Task: estimate the HSE06 result for missing O atom with 2 H atoms added, near the boundary of amorphous HfO2 on amorphous InGa3Zn2O8 (2.0 angstroms inside the HfO2 (amorphous) from interface 1) (remark: one site in one model; one charge is only metastable; the passivant doesn't stay bonded at the defect; includes a wider rearrangement of the stack; this method missed its lab check).
Answer: trap energy ET − EV for the +4/+2 transition, with respect to the a-InGa3Zn2O8 valence band 3.66 eV

Q: What does HISS give for missing O atom with 2 H atoms added, near the boundary of amorphous Al2O3 on amorphous InGa3Zn2O8 (2.6 angstroms inside the InGa3Zn2O8 (amorphous) from interface 1) (remark: one site in one model; a metastable level in HSE06; the glass itself may hold the carrier; the passivant doesn't stay bonded at the defect; includes a wider rearrangement of the stack; an unsure charge correction; its depth differs with its charge; the same calculation in HSE06 missed its lab check)?
A: The trap energy ET − EV for the +4/+3 transition, with respect to the a-InGa3Zn2O8 valence band is 3.73 eV.